r2SCAN+rVV10 predicts that wurtzite AlN with Gd on 33.3% of the cation sites ((0001) film at -3% biaxial strain, one quasi-random Al32Gd16N48 cell, single domain) (remark: this method missed its lab check) has a d33,f along the film normal of 3.51 pm/V. GGA-PBEsol predicts that wurtzite-type Al₀.₇₅Sc₀.₂₅N with lanthanum substituted on 16.7% of the cation sites ((0001) film at -1% biaxial strain, one quasi-random Al28Sc12La8N48 cell, single domain) (remark: the same calculation in r2SCAN+rVV10 missed its lab check) has a d33,f along the film normal of 8.80 pm/V. DFT-LDA gives polar orthorhombic (Pca21) ZrO₂ with Y on 6.25% of the cation sites and compensating vacancies on 1.56% of the O sites ((111) film at +1% biaxial strain, one quasi-random Zr30Y2O63 cell, single domain, axis 1 the long one and 3 along the polarization as counted from fluorite) (remark: not checked against measurements) a d33,f along the film normal of 0.37 pm/V. GGA-PBEsol predicts that wurtzite AlN with Sc on 41.7% of the cation sites ((0001) film at +3% biaxial strain, one quasi-random Al28Sc20N48 cell, single domain) (remark: not checked against measurements; functionals disagree widely) has a d33,f along the film normal of 154.36 pm/V.